Formula; Case; Functional; Remark; Transition-state energy relative to the adsorbed reactant [eV]
reaction RuO(hfac)* → Ru(hfac)* + O* on Ru(0001); hfac: hexafluoroacetylacetonate; rev-vdW-DF2; this method missed its lab check; 0.46